DFT results

In3BP4 [Pmm2] by PBEsol => volume 21 Å^3/atom
Ge2ZnS2Te [P3m1] by r²SCAN (remark: doubtful: it relaxed to a cell whose proportions differ from the given one's by over 8%) => ΔHf -0.3 eV per atom
AlHf4N4 [I4/m] by LDA => average DOS within approximately ±0.2 eV of the Fermi level 0.434 states/eV per atom
Ga2ZnLa3 [P4/mmm] by PET-MAD-S 1.6 (machine-learned potential) => ΔHf -0.5 eV per atom
GaSc2YN [P4/mmm] by PBEsol => volume 18 Å^3/atom
NiRh2ScB [P4/mmm] by rev-vdW-DF2 => average DOS within approximately ±0.2 eV of the Fermi level 0.061 states/eV per atom
NbGaO4 [I-4] by r²SCAN => bulk modulus 23 GPa
GaAu3Ba2 [Pmm2] by HSE06 (remark: without LO-TO splitting) => highest-frequency Γ mode without LO–TO splitting 167 1/cm